| Crystal | System | Method | Remark | on-site force constant of Cu along the softest direction [eV/Å²] | on-site force constant of Cu along the intermediate principal axis [eV/Å²] | on-site force constant of Cu along the stiffest direction [eV/Å²] |
|---|---|---|---|---|---|---|
| B3 AlSb | interstitial Cu atom (Cu_i), charge +1 | r2SCAN | - | 0.9 | 4.8 | 4.8 |
| hexagonal GaN | substitutional Cu on the Ga site (CuGa), neutral, 2 unpaired electrons | HSE06 | its small supercell probably lowers the symmetry; rough, as its electronic state depends on the k-points | 8.1 | 9.2 | 13.7 |